r2SCAN+rVV10 gives C14H8N2O8 in P-1 an electron occupation of the 2p subshell per nitrogen atom of 3.5 and a band center ε_2p − E<sub>VBM</sub> of occupied N states of -5.19 eV.

DFT (r2SCAN) gives Mn3 Si1 V2 in Cmmm an electron occupation of the 3d subshell per vanadium atom of 3.9, a DOS-weighted average of E − E<sub>F</sub> over occupied V 3d states of -2.22 eV, an electron occupation of the 3d subshell per manganese atom of 5.8, a DOS-weighted average of E − E<sub>F</sub> over occupied Mn 3d states of -2.90 eV, an electron occupation of the 3p subshell per silicon atom of 3.3 and a DOS-weighted average of E − E<sub>F</sub> over occupied Si 3p states of -4.25 eV.

r2SCAN+rVV10 predicts that C<sub>16</sub>H<sub>16</sub>N<sub>2</sub> in P2<sub>1</sub>/c has an electron occupation of the 2p subshell per carbon atom of 2.9, a band center ε_2p − E<sub>VBM</sub> of occupied C states of -4.61 eV, an electron occupation of the 1s subshell per hydrogen atom of 0.7, a band center ε_1s − E<sub>VBM</sub> of occupied H states of -5.31 eV, an electron occupation of the 2p subshell per nitrogen atom of 3.3 and a band center ε_2p − E<sub>VBM</sub> of occupied N states of -3.74 eV.

DFT (r2SCAN) gives Ba1 P1 Rh1 in P2<sub>1</sub>3 an electron occupation of the 5p subshell per barium atom of 6.0, a DOS-weighted average of E − E<sub>F</sub> over occupied Ba 5p states of -13.43 eV, an electron occupation of the 4d subshell per rhodium atom of 8.6, a DOS-weighted average of E − E<sub>F</sub> over occupied Rh 4d states of -2.41 eV, an electron occupation of the 3p subshell per phosphorus atom of 4.0 and a DOS-weighted average of E − E<sub>F</sub> over occupied P 3p states of -3.43 eV.

DFT (r2SCAN) predicts that Ba1 C4 Mg3 O12 in R32 has an electron occupation of the 5p subshell per barium atom of 5.9, a band center ε_5p − E<sub>VBM</sub> of occupied Ba states of -10.47 eV, an electron occupation of the 2p subshell per carbon atom of 1.4, a band center ε_2p − E<sub>VBM</sub> of occupied C states of -6.21 eV, an electron occupation of the 2p subshell per oxygen atom of 4.9 and a band center ε_2p − E<sub>VBM</sub> of occupied O states of -3.41 eV.

r2SCAN+rVV10 predicts that La3 N1 Si1 in Pnma has an electron occupation of the 2p subshell per nitrogen atom of 3.9 and a DOS-weighted average of E − E<sub>F</sub> over occupied N 2p states of -3.16 eV.

r2SCAN+U gives Ba2Pu2O7 in Imma an electron occupation of the 5p subshell per barium atom of 5.9, a band center ε_5p − E<sub>VBM</sub> of occupied Ba states of -11.16 eV, an electron occupation of the 6d subshell per plutonium atom of 1.6, a band center ε_6d − E<sub>VBM</sub> of occupied Pu states of -3.37 eV, an electron occupation of the 5f subshell per plutonium atom of 4.6 and a band center ε_5f − E<sub>VBM</sub> of occupied Pu states of -1.88 eV.

DFT (r2SCAN) gives As2 La1 O8 Y1 in I-4 an electron occupation of the 4s subshell per arsenic atom of 0.5, a band center ε_4s − E<sub>VBM</sub> of occupied As states of -8.06 eV, an electron occupation of the 4p subshell per arsenic atom of 1.2, a band center ε_4p − E<sub>VBM</sub> of occupied As states of -4.58 eV, an electron occupation of the 2p subshell per oxygen atom of 4.9 and a band center ε_2p − E<sub>VBM</sub> of occupied O states of -2.14 eV.